Computed values

- a-InGaZnO₄ model prepared by cooling at 270 K/ps, O atom (bonded to 1 In, 1 Ga and 1 Zn; 3.30 Å from the defect) at an O vacancy holding two H (charge +2; as one H on metal and a hydroxyl; the missing O was bonded to 1 In, 1 Ga and 2 Zn; nearest metals Ga at 1.8 Å, In at 2.1 Å, Zn at 2.4 Å, Zn at 2.5 Å and In at 3.5 Å): LAK on r2SCAN geometries (remark: such values missed their lab check; a learned potential made the glass) ¹⁷O QCC (C_Q) 5.28 MHz